G0W0 from r2SCAN gives AsPO4 (R3) (gap: G0W0) a calculated minimum direct G0W0 band gap without excitonic effects of 7.12 eV.
r2SCAN+rVV10 gives trigonal TiSeS (P3m1, no. 156) a K<sub>0</sub> of 38 GPa.
r2SCAN predicts that cubic MgCuP<sub>7</sub> (P2<sub>1</sub>3, no. 198) has a total magnetic moment per atom of 0.00 μB per atom.
r2SCAN+rVV10 predicts that IrZn2 (I4/mmm) has a total magnetic moment per atom of 0.00 μB per atom.
r2SCAN+rVV10 predicts that MgZn3N2I2 (Pbca) has a cell volume per atom of 20.3 Å³/atom.
HSE06 gives monoclinic Tl<sub>2</sub>NiMnO<sub>6</sub> (P2<sub>1</sub>/c, no. 14) (carriers: electrons) (remark: without spin-orbit coupling) a smallest HSE06 direct gap between the first and second conduction bands near the band edge of 1.07 eV and a minimum vertical separation between the two lowest conduction bands near the CBM (HSE06, up to 5 eV) of 1.07 eV.
r2SCAN predicts that the (100) face of tetragonal ZnBeS<sub>2</sub> (P-4m2, no. 115) has a surface formation energy of 0.60 J/m².
DD-r2SCANH with spin-orbit coupling gives TiSn3O8 (Cmmm) a calculated electronic band gap of 4.50 eV.
r2SCAN predicts that Mn4Al3Si4 (I4/mmm) (remark: the magnetic order is undecided) has a total magnetic moment per atom of 0.08 μB per atom.
r2SCAN gives orthorhombic KCuTe<sub>4</sub> (P2<sub>1</sub>2<sub>1</sub>2<sub>1</sub>, no. 19) a K<sub>0</sub> of 17 GPa.
r2SCAN gives monoclinic Ra<sub>3</sub>TeO<sub>6</sub> (P2<sub>1</sub>/c, no. 14) a total magnetic moment per atom of 0.00 μB per atom.
r2SCAN predicts that cubic Ba<sub>3</sub>Bi<sub>4</sub>O<sub>12</sub> (Im-3m, no. 229) has a minimum over directions of the r2SCAN phonon-limited resistivity ρ at 300 K of 47.98 μΩ·cm, a resistivity ratio of the least conductive to the most conductive direction at the r2SCAN level of 1.00, an electrical resistivity due to phonon scattering at 77 K, calculated with Ziman's formula and the r2SCAN functional of 1.83 μΩ·cm, a phonon-limited (1/ρ)(dρ/dT) at T = 300 K from r2SCAN of 0.512 % per K, a Drude relaxation time at 300 K (r2SCAN) of 10.5 fs and a r2SCAN plasma frequency of 3.12 eV.
r2SCAN gives the (110) surface of IrZnGa (Fdd2) an E<sub>vac</sub> − E<sub>F</sub> of 4.83 eV.
r2SCAN predicts that the (013) face of orthorhombic LiY<sub>2</sub>Mg<sub>2</sub>AlB<sub>12</sub> (Pmm2, no. 25) has a surface formation energy of 1.92 J/m².
Boltzmann transport with scattering in proportion to the density of states (r2SCAN's bands fitted to HSE06's, with spin-orbit coupling) predicts that trigonal PtSeS (P3m1, no. 156) (temperature: 600, bands: hse06) has an undoped Seebeck coefficient at 600 K (scattering rate proportional to the DOS) of 78 μV/K.
r2SCAN gives orthorhombic LiUCo<sub>2</sub>B<sub>8</sub> (Pmc2<sub>1</sub>, no. 26) a cell volume per atom of 9.0 Å³/atom.